Simulation summary

Li₃NbS₃Te [R3m, no. 160], biaxially strained by +2% in the (0001) plane, cell otherwise fixed by DFT-PBEsol (remark: without LO-TO splitting) => top zone-centre optical mode 469 cm^-1
LaIrSiP [P4/nmm, no. 129] by DFT-HSE06 (remark: without LO-TO splitting) => top zone-centre optical mode 531 cm^-1